Simulation summary

PdV5 (space group Cmmm) (pressure: 4.5 GPa) was studied in MS-PBEl, where its near-Fermi-level density of states (DOS, window half-width ≈ 0.2 eV) equals 0.897 states/eV per atom.
Within HSE06, LaIrSi3 (space group I4mm) is found to have a near-Fermi-level density of states (DOS, window half-width ≈ 0.2 eV) of 0.250 states/eV per atom.
Within BEEF-vdW, PtYGe (space group P63mc) is found to have a near-Fermi-level density of states (DOS, window half-width ≈ 0.2 eV) of 0.534 states/eV per atom.
Within LDA, InPbSb (space group P63mc) (remark: doubtful) is found to have a near-Fermi-level density of states (DOS, window half-width ≈ 0.2 eV) of 0.371 states/eV per atom.
alpha-ditantalum carbide (space group P-3m1) (strained +1.2% in shear between [11-20] and [1-100]) was studied in r2SCAN, where its near-Fermi-level density of states (DOS, window half-width ≈ 0.2 eV) equals 0.233 states/eV per atom, its strain energy equals 1.010 meV atom⁻¹ and its shear stress equals 1.949 GPa.
AlZn3 (space group Imm2) was studied in LDA, where its near-Fermi-level density of states (DOS, window half-width ≈ 0.2 eV) equals 0.333 states/eV per atom and its average electron speed at the Fermi level equals 11.13 10⁵ m/s.
Within rev-vdW-DF2, MoTa2N3 (space group R32) (uniaxially strained by -1% along [0001]) is found to have a near-Fermi-level density of states (DOS, window half-width ≈ 0.2 eV) of 0.386 states/eV per atom, a strain energy of 2.236 meV atom⁻¹ and an axial stress under uniaxial loading (tensile positive) of -6.792 GPa.
TiCuAl2 (space group P4/mmm) (on the lattice of ScCuAl2) was studied in LDA, where its near-Fermi-level density of states (DOS, window half-width ≈ 0.2 eV) equals 0.508 states/eV per atom and its average electron speed at the Fermi level equals 4.347 10⁵ m/s.
Sc3Si (space group Pm-3m) (on the lattice of Sc3Ga) was studied in HSE06, where its near-Fermi-level density of states (DOS, window half-width ≈ 0.2 eV) equals 1.554 states/eV per atom and its average electron speed at the Fermi level equals 2.852 10⁵ m/s.
AlCuNi2 (space group I4/mmm) was studied in PBEsol, where its near-Fermi-level density of states (DOS, window half-width ≈ 0.2 eV) equals 0.326 states/eV per atom, its average electron speed at the Fermi level equals 6.721 10⁵ m/s, its arithmetic mean of the Voigt and Reuss shear moduli equals 80.29 GPa, its Young's modulus (Voigt–Reuss–Hill average) equals 210.8 GPa, its intraband plasma frequency ωp (isotropic average) equals 6.058 eV and its in-plane Drude plasma frequency equals 5.043 eV.
Within r2SCAN, ZrAu (space group P4/mmm) (on the lattice of TiAu) is found to have a near-Fermi-level density of states (DOS, window half-width ≈ 0.2 eV) of 0.748 states/eV per atom, an average electron speed at the Fermi level of 6.856 10⁵ m/s, an intraband plasma frequency ωp (isotropic average) of 8.054 eV, an in-plane Drude plasma frequency of 8.414 eV, an unscreened plasma frequency along c of 7.281 eV and a product of resistivity and electron mean free path, averaged over directions of 5.955 10⁻¹⁶ Ω m².
Pt3TeSe5 (space group P3m1) was studied in HSE06+D3(BJ), where its near-Fermi-level density of states (DOS, window half-width ≈ 0.2 eV) equals 0.227 states/eV per atom.
Within MS-B86bl, Ag4AuCu (space group C2/m) is found to have a near-Fermi-level density of states (DOS, window half-width ≈ 0.2 eV) of 0.273 states/eV per atom.
zirconium tin carbide MAX phase (space group P63/mmc) was studied in HSE06, where its near-Fermi-level density of states (DOS, window half-width ≈ 0.2 eV) equals 0.309 states/eV per atom.
TaHfSc2O (space group P4/mmm) was studied in r2SCAN, where its near-Fermi-level density of states (DOS, window half-width ≈ 0.2 eV) equals 0.877 states/eV per atom.
Within r2SCAN, Mo2Ta2CN (space group Pm) is found to have a near-Fermi-level density of states (DOS, window half-width ≈ 0.2 eV) of 0.397 states/eV per atom, an intraband plasma frequency ωp (isotropic average) of 5.049 eV and a product of resistivity and electron mean free path, averaged over directions of 11.50 10⁻¹⁶ Ω m².
MoCr2Nb2Ta (space group Cmmm) was studied in HSE06, where its near-Fermi-level density of states (DOS, window half-width ≈ 0.2 eV) equals 0.594 states/eV per atom.
IrLaP (space group I41md) was studied in HSE06, where its near-Fermi-level density of states (DOS, window half-width ≈ 0.2 eV) equals 0.427 states/eV per atom.
Within HISS, LaPt2Si2 (space group I4/mmm) is found to have a near-Fermi-level density of states (DOS, window half-width ≈ 0.2 eV) of 0.416 states/eV per atom.
Within WC, La2CaSiN (space group P4/mmm) is found to have a near-Fermi-level density of states (DOS, window half-width ≈ 0.2 eV) of 0.464 states/eV per atom.
Within HSE06+D3(BJ), Hf3S4Te2 (space group C2/m) (+2% biaxial strain in (100), no Poisson relaxation) is found to have a near-Fermi-level density of states (DOS, window half-width ≈ 0.2 eV) of 0.031 states/eV per atom, a strain energy of 5.826 meV atom⁻¹ and an average in-plane stress (σxx + σyy)/2 (tensile > 0) of 1.824 GPa.
Within HSE03+SOC, bcc columbium (uniaxially strained by +1.5% along [001]) is found to have a near-Fermi-level density of states (DOS, window half-width ≈ 0.2 eV) of 1.352 states/eV per atom and an average electron speed at the Fermi level of 6.227 10⁵ m/s.
CoTeI (space group Pmmn) (uniaxially strained by +0.8% along [100]) was studied in r²SCAN+rVV10, where its near-Fermi-level density of states (DOS, window half-width ≈ 0.2 eV) equals 0.337 states/eV per atom, its strain energy equals 0.599 meV atom⁻¹ and its axial stress under uniaxial loading (tensile positive) equals 0.932 GPa.
Within WC, SnLu4C2P (space group P-6m2) is found to have a near-Fermi-level density of states (DOS, window half-width ≈ 0.2 eV) of 0.259 states/eV per atom.